DFT results

Mg/Ta co-substituted wurtzite AlN with cation-site fractions of 16.7% Mg and 8.33% Ta, stress-free, one quasi-random Al36Mg8Ta4N48 cell by DFT-HSE06 => longitudinal bulk acoustic wave velocity along the c axis, open circuit 8.88 km/s
transition state in the aqueous cleavage of the Al-N bond of Al(OH)2(H2O)-NHAl(OH)2(H2O) (a cluster model of AlN) by water (helped by NH3), 3 further explicit waters, etchant at 1 mol/L, hydrolysis; at this point: Al-N breaks and H transfer by B3LYP-D4/C-PCM => Al–N distance to the leaving group 2.803 Å, absolute value of the imaginary frequency 109 cm-1
gas-phase reaction WO2(OiPr)2 → WO2(OH)(OiPr) + propene by CCSD(T)//PBE0-D3(BJ) (remark: not checked against measurements) => ΔH^‡(298 K), single step 217.1 kJ/mol
gaseous CH2NHMe, name: methylaminomethyl radical by ωB97M-V//ωB97X-D3(BJ) => cation relaxation energy (E_relaxed − E_neutral geometry) -0.89 eV
cubic tantalum in Im-3m, under a constant hydrostatic tension of 2 GPa, in tension along [111], other stresses relaxed, stress and strain counted from the hydrostatic state by DFT-PBEsol => true stress at 1% elongation 2.00 GPa, true stress at 2.5% elongation 4.79 GPa, true stress at 5% elongation 8.75 GPa, true stress at 7.5% elongation 11.1 GPa, true stress at 8.1% elongation 11.2 GPa, true stress at 8.8% elongation 11.3 GPa
gaseous Ir(hfac)(CO), name: carbonyl(hexafluoroacetylacetonato)iridium by binary-encounter-Bethe (BEB) theory on Hartree-Fock orbitals with an ωB97M-V threshold (remark: not checked against measurements; Hartree-Fock's electronic state may differ from DFT's) => total ionization cross section at an incident electron energy of 10 eV 0.248 Å², total ionization cross section at an incident electron energy of 12 eV 0.900 Å², total ionization cross section at an incident electron energy of 15 eV 2.25 Å², total ionization cross section at an incident electron energy of 20 eV 4.91 Å², total ionization cross section at an incident electron energy of 30 eV 11.5 Å², total ionization cross section at an incident electron energy of 50 eV 18.8 Å²
In-Ga-Zn oxide (amorphous, 1:4:1 metal atomic ratio), O atom (neighbours Ga at 1.98 Å (which has 5 O), In at 2.10 Å (5 O), Ga at 2.13 Å (4 O), In at 2.15 Å (6 O); 2.5 Å from the defect) at an O vacancy holding two H (charge +1; as H2; the missing O was bonded to 1 In and 2 Ga; nearest metals Ga at 2.1 Å, In at 2.5 Å, Ga at 2.6 Å, Ga at 2.9 Å and Ga at 3.4 Å) by DFT-r2SCAN (remark: not checked against measurements; a learned potential made the glass; this form is never the stable one in HSE06) => isotropic hyperfine interaction constant of the ¹⁷O nucleus -29.8 MHz, ¹⁷O hyperfine principal value (smallest in magnitude) -23.4 MHz, principal ¹⁷O hyperfine coupling constant of intermediate magnitude -23.5 MHz, ¹⁷O HFC tensor principal value of greatest magnitude -42.5 MHz
the gas-phase reaction HfCp2Cl2 + SiH3OH → Hf(OSiH3)CpCl2 + CpH, second reactant: a molecular model of a lone silanol, in its smallest model; surface modeled: silica by ωB97X-D3(BJ) => entropy of reaction at 298 K and 1 bar 34.5 J/(mol K), zero-point vibrational energy contribution to the heat of reaction -4.3 kJ/mol
gas-phase reaction cyclo[CH2CH2CH2CH2CH2CH2CH2CH2] → cyclo[CH2CH2CH2CH2CH2CH2CH2CH] + H by ωB97M-V//PBE0-D3(BJ) => ΔrH(298 K) 391.6 kJ/mol
HfO2:Nb,N (P21/c monoclinic) with 6.25% cation-site Nb and 3.12% anion-site N, stress-free, one quasi-random Hf30Nb2O62N2 cell by HSE06 on r2SCAN+rVV10 geometries (remark: not checked against measurements) => calculated band gap (counting any defect levels) 4.53 eV
(0001) face of bare ruthenium, ordered monolayer of the carboxylic acid C13H10O2 (R-COOH → RCOO* + ½ H2, R = biphenyl-4-yl), 4.54 molecules per nm², 2 per cell by optB88-vdW on rev-vdW-DF2 geometries (remark: not checked against measurements) => reaction energy per molecule relative to the uncoated surface and gas-phase molecules (negative = favorable) -2.35 eV
a-Ta2O5 (4.7 OH/nm²), full inhibitor layer of 3-hexyne (bound by hexyne + H* → C6H11*), 1.27 nm² cell, 3.1 molecules per nm² by r2SCAN+rVV10 (remark: this method missed its lab check on layers' densities and losses; one patch of a glass that a learned potential made; the slab has a lower form; this layer may not form) => reaction energy per molecule, averaged over the layer -1.88 eV, reaction energy for refilling the vacancy left by the most weakly bound molecule -1.88 eV
Zn/Zr co-substituted wurtzite GaN with cation-site fractions of 4.17% Zn and 4.17% Zr, stress-free, one quasi-random Ga44Zn2Zr2N48 cell, uniform polarization reversal through the layered hexagonal structure by DFT (LDA) (remark: not checked against measurements) => activation barrier for ferroelectric switching 421.5 meV per formula unit, E_reversed − E_initial (dopants fixed in place) 1.0 meV per formula unit, switched charge density along c divided by two (Ps) 133.8 μC/cm2
H2S adsorbed on bare Cu(100), coverage 0.99 per nm², intact by rev-vdW-DF2 => minimum S-Cu distance between adsorbate S and surface Cu 2.38 Å
baddeleyite-type hafnium oxide, gold atom occupying a hafnium lattice site, charge -2, spin 1/2, about C1 symmetry, nucleus: Au with 4 O at 2.06 to 2.23 Å, part of the defect and with the most spin by PBEsol on HSE06 geometries (remark: transition-metal guests' couplings missed their lab check; the orbital term is left out, and may be large) => ¹⁹⁷Au isotropic hyperfine coupling constant -124 MHz, gold-197 anisotropic hf parameter b (A∥ = a + 2b) -23.0 MHz
isolated Mo adatom on W(110) with 25% In in the top layer by r2SCAN+rVV10 (remark: not checked against measurements; the added element's arrangement is assumed) => hopping diffusion barrier E_hop along the lowest-barrier direction 2.006 eV, barrier for replacement of a surface-layer atom by the adatom (exchange process) 2.489 eV